DFT results

We ran PBEsol on a neutral W vacancy (site 2 of 3) in Ti2W3C2N3 [P3m1] (40-atom cell) (remark: doubtful) and found that its net spin moment of the cell is 0.000 μB.

When the point defect La_Sc in monoclinic Rh4Sc [C2/m] (1 in 6) is calculated with HSE06, the density of states within about 0.4 eV of the Fermi level is 0.685 states/eV per atom.

We ran PBEsol on the (010) surface plane of monoclinic ordered Hf0.25Zr0.5Ti0.25N [C2/m] (4.7 Å film) and found that its density of states within about 0.2 eV of the Fermi level is 0.627 states/eV per atom.

We ran HSE06 on the (010) surface plane of monoclinic AlGaInP3 [Cc] (5.9 Å film) and found that its ionization energy is 5.76 eV.

When the (110) surface of Zr3Fe [P4/mmm] (9.0 Å film) is calculated with MS-B86bl (remark: doubtful), the largest spin moment on one atom is 1.352 μB.

When the point defect V_Sc (q = 0) (next to 6 S) in hexagonal Sc4SbS3 [P63/mmc] (48-atom cell) is calculated with PBEsol, the density of states within about 0.4 eV of the Fermi level is 0.488 states/eV per atom.

When the point defect V_Al (q = 0) (3-fold site) in hexagonal Al3ErC3 [P63/mmc] (42-atom cell, from the pure elements) is calculated with r2SCAN, the formation energy is 5.93 eV.

When tetragonal ordered Cs0.5K0.5SrBi [P4mm] is calculated with PBEsol, the electron effective mass is 0.16 electron masses.

We ran r2SCAN on hexagonal BiGaBa6Sb [P-6] and found that its density of states within about 0.4 eV of the Fermi level is 0.973 states/eV per atom and its energy of mixing from Ba6GaSb2 and Ba6GaBi2 in the P-62m structure is 0.241 meV/atom.

When rhombohedral CuS2 (copper disulfide) [R-3m] is calculated with LDA, the density of states within about 0.4 eV of the Fermi level is 0.392 states/eV per atom.

When the point defect Ge_Ga (site 1 of 3) in tetragonal Ga4ZnAu3La2 [P-4m2] (1 in 16) is calculated with PBEsol, the density of states within about 0.4 eV of the Fermi level is 0.455 states/eV per atom.

We ran HSE06 on the (110) surface of HfTiPdCu [P4mm] (4.5 Å film) and found that its work function is 3.91 eV.

We ran MACE-MPA-0 (machine-learned potential) on a neutral C interstitial in ScPd5Te [P4/mmm] (28-atom cell, from the pure elements) and found that its formation energy is 2.20 eV.

When trigonal MnNaRb2H6 [P-3m1] is calculated with HISS (remark: doubtful), the calculated widest gap near the Fermi level is 3.554 eV.

We ran optPBE-vdW on a neutral Zr vacancy (11-fold site) in Zr6ZnSb2 [P31m] (27-atom cell) and found that its density of states within about 0.4 eV of the Fermi level is 0.937 states/eV per atom.

When the point defect Pd_Cu in trigonal ZnCu2Y3Mg3 [P31m] (1 in 6) is calculated with PBEsol, the density of states within about 0.4 eV of the Fermi level is 0.768 states/eV per atom.